Calculated properties

In3Al5N6P2 in P3m1, neutral aluminum-on-indium antisite defect (Al_In) (site 2 of 3), 64-atom host supercell by r²SCAN → average outward displacement of the defect's nearest neighbors -0.211 Å, greatest distance moved by any host atom 0.245 Å